formula & case & method & remark & ¹⁷O NMR quadrupolar coupling parameter C_Q [MHz] \\
\hline
a-InGaZnO (In:Ga:Zn = 2:1:3) & O atom (bonded to 1 In, 1 Ga and 1 Zn; 3.03 Å from the defect) at an O vacancy (charge +2; the missing O was bonded to 2 Ga and 2 Zn; nearest metals Ga at 1.9 Å, Zn at 2.4 Å, Ga at 2.4 Å, Zn at 2.5 Å and Zn at 3.6 Å) & LAK on r2SCAN geometries & such values missed their lab check; a learned potential made the glass; includes a lasting rearrangement of the glass & 5.17 \\
amorphous Ga-Zn mixed oxide with a molar Ga-to-Zn ratio of 5:1 & O atom (bonded to 3 Ga; 3.94 Å from the defect) at interstitial H (charge -1; as a hydroxyl; nearest metals Zn at 2.5 Å, Ga at 2.5 Å, Zn at 2.6 Å, Ga at 2.8 Å and Ga at 3.0 Å) & HSE06 on r2SCAN geometries & such values missed their lab check; a learned potential made the glass; metals trap two of the electrons & 6.48 \\